PBEsol run on Ga2Al3NP4 (Cm) (remark: doubtful) finished: CBM effective mass = 0.48 m_e
PBE run on InGa2Al3N6 (Cm, monoclinic), [010], [100] shear strain component = +4.5% finished: CBM effective mass = 0.21 m_e